Calculated properties

formula; symmetry; system; method; remark; result
Sr3Ru2O5Br2; I4/mmm, no. 139; -1.5% biaxial strain in the (001) plane; r²SCAN; -; mean density of states in a window of roughly ±0.4 eV centred on E_F 0.603 states/eV per atom
Hf2ZrNbO8; Pmm2, no. 25; -; GGA-PBEsol; doubtful; mean density of states in a window of roughly ±0.4 eV centred on E_F 0.307 states/eV per atom
WMo2TaSe8; P-6m2; -; PBE+D3(BJ); doubtful; mean density of states in a window of roughly ±0.4 eV centred on E_F 0.200 states/eV per atom
WS3; P6/mmm, no. 191; -; r²SCAN; -; mean density of states in a window of roughly ±0.4 eV centred on E_F 0.485 states/eV per atom
W2GeSiO8; Pmmm, no. 47; -; GGA-PBE; -; mean density of states in a window of roughly ±0.4 eV centred on E_F 0.318 states/eV per atom
Fe3NiB4; Pmn2_1, no. 31; +0.75% biaxial strain in the (100) plane; GGA-PBEsol; -; "mean density of states in a window of roughly ±0.4 eV centred on E_F 0.645 states/eV per atom; electron spin polarization in an energy window around E_F -49.30 %; maximum atom-resolved spin moment 1.173 Bohr magnetons; elastic strain energy 1.122 meV/atom; average in-plane stress (tensile positive) 3.288 GPa"
Sn4PtTe10; P-3m1, no. 164; at 6 GPa; LDA; -; mean density of states in a window of roughly ±0.4 eV centred on E_F 0.502 states/eV per atom
Ti3CN2; P2_1/m, no. 11; -3% biaxial strain in the (001) plane, other dimensions held; GGA-PBE; -; "mean density of states in a window of roughly ±0.4 eV centred on E_F 0.337 states/eV per atom; elastic strain energy 39.39 meV/atom; average in-plane stress (tensile positive) -22.69 GPa"
GeSe; Ibam, no. 72; at 2 GPa; r²SCAN; -; "mean density of states in a window of roughly ±0.4 eV centred on E_F 0.205 states/eV per atom; enthalpy difference with respect to the B1 phase 60.42 meV/atom"
CuGaSi; F-43m; -; r²SCAN; doubtful; mean density of states in a window of roughly ±0.4 eV centred on E_F 0.247 states/eV per atom
ordered W0.5Mo0.5Te2; P2_1/m, no. 11; +2.4% biaxial strain in the (001) plane; LDA; -; mean density of states in a window of roughly ±0.4 eV centred on E_F 0.390 states/eV per atom
Ba2LaFe3O9; P-3m1, no. 164; at 10 GPa; LDA; -; "mean density of states in a window of roughly ±0.4 eV centred on E_F 0.343 states/eV per atom; electron spin polarization in an energy window around E_F -47.90 %; maximum atom-resolved spin moment 2.492 Bohr magnetons"